Simulation summary

PBEsol gives the (010) surface plane of ordered ThSi0.5Ge0.5 (#26) (11.7 Å film) a density of states within about 0.2 eV of the Fermi level of 0.907 states/eV per atom.
rev-vdW-DF2 predicts that a film, in (100) orientation, of TaW (about 11 Å thick, with Al for the outermost W) has a density of states within about 0.2 eV of the Fermi level of 0.672 states/eV per atom.